Computed values

When the etch step (*Si)3SiF + CF2(g) → (*Si)2SiF-CF2-*Si (CF2 inserting into the Si-Si back bond) on Si(111) with every top Si atom bearing a single F (A = 1.15 nm² per surface cell) is calculated with HSE06-D3(BJ)//r2SCAN+rVV10 (remark: not checked against measurements), the adsorption energy before reaction (negative if bound) is -0.11 eV and the reaction energy (from the separated reactants to the product) is -0.96 eV.